Simulation summary

compound, case, theory, remark, Fermi-referenced Cu 2p3/2 XPS binding energy calibrated to a single measured peak [eV], Cu 2p3/2 binding energy shift relative to the substrate peak [eV]
bare Cu(111), "surface Cu atom (bonded to 9 Cu, and to C of the adsorbate; 0.1 Å above the adsorbate-free surface's top heavy atom; Cu-Cu 2.50 to 2.59 Å, Cu-adsorbate C 2.40 Å; one of 2 alike) beside reacted Cr(CO)6 (split into C5CrO5 (on Cu) and CO (on Cu)), coverage 1.14 per nm²", PBEsol ΔSCF on r2SCAN+rVV10 geometries, "its lab check passed, but had no case like this; other products may be lower", 932.66, -0.15